According to r2SCAN on HSE06 geometries, the molybdenum-vacancy pair ($\mathrm{Mo_{In}}$–$\mathrm{v_{In}}$) in c-In$_2$O$_3$ (charge +1, spin 1/2, on the In site with 6 O at a mean 2.18 Å and the In site with 6 O at a mean 2.19 Å, about C1 symmetry, nucleus: In with 6 O at 2.11 to 2.22 Å, 2.16 Å from the atom with the most spin) (remark: this charge is never the stable one; the isotropic part lacks core polarization) has an isotropic part of the ¹¹⁵In hyperfine interaction of -132 MHz and a b(¹¹⁵In) (A∥ = a + 2b) of -2.14 MHz.

According to DD-PBE0 on HSE06 geometries, the magnesium-phosphorus pair ($\mathrm{Mg_{In}}$–$\mathrm{P_{In}}$) in zinc blende InP (charge 0, spin 1/2, about C1 symmetry, nucleus: In with 4 P at 2.55 to 2.60 Å, 6.38 Å from the atom with the most spin) (remark: rough, as it's sensitive to the k-mesh; the isotropic part lacks core polarization) has an isotropic part of the ¹¹⁵In hyperfine interaction of 77.4 MHz and a b(¹¹⁵In) (A∥ = a + 2b) of 3.93 MHz.